At the r²SCAN on HSE06 geometries level, the point defect Pd_Al in wurtzite AlN (charge +1, spin 1, about C3v symmetry, nucleus: Al with 4 N at 1.87 to 1.93 Å, 3.19 Å from the atom with the most spin, mean of 3 alike) (remark: the isotropic part lacks core polarization) shows an isotropic ²⁷Al HFCC of 3.87 MHz and a ²⁷Al dipolar hyperfine coupling b (A_∥ = a_iso + 2b) of 0.51 MHz.
At the HSE06 level, N on O's site next to interstitial Cu in alpha-Al2O3 (R-3c) (charge +2, spin 1, about C1 symmetry, nucleus: Al with 5 O at 1.83 to 1.99 Å and 1 N at 2.03 Å, 3.65 Å from the atom with the most spin) (remark: the isotropic part lacks core polarization) shows an isotropic ²⁷Al HFCC of 5.53 MHz and a ²⁷Al dipolar hyperfine coupling b (A_∥ = a_iso + 2b) of 1.66 MHz.